DFT results

ZrSn3S8 [R-3m], -0.8% uniaxial strain along [0001] by DFT-PBE => mean transverse strain 0.151 %
YScTa2O8 [C2] by MACE-MPA-0 (machine-learned potential) (remark: without LO-TO splitting) => top optical phonon 784 cm⁻¹
nickel trialuminide [R-3m, rhombohedral], +1.5% biaxial strain in the (0001) plane by rev-vdW-DF2 (remark: doubtful) => mean Fermi velocity 6.214 10⁵ m/s
MgYLuO₄ [I4mm, tetragonal] by DFT-PBE => calculated band gap 3.28 eV
PbSe [P63/mmc] by DFT-PBE (remark: without LO-TO splitting) => top optical phonon 120 cm⁻¹
NbAl [Cmme, orthorhombic] by DFT-r2SCAN => density of states within about 0.2 eV of the Fermi level 0.489 states/eV per atom, mean Fermi velocity 4.996 10⁵ m/s
CuZnS₂ [Pmc2₁, orthorhombic], -0.75% uniaxial strain along [100] by DFT-PBE => longest distance from S to its first shell of neighbours 2.350 Å, mean transverse strain 0.259 %
Sr₆GaN₅ [P6₃/mcm, hexagonal] by MACE-MPA-0 (machine-learned potential) => shear modulus (Hill average) 26.79 GPa, Young's modulus (Hill average) 69.99 GPa, elastic constant C11 107.6 GPa, elastic constant C12 46.39 GPa, elastic constant C13 28.82 GPa, elastic constant C33 118.7 GPa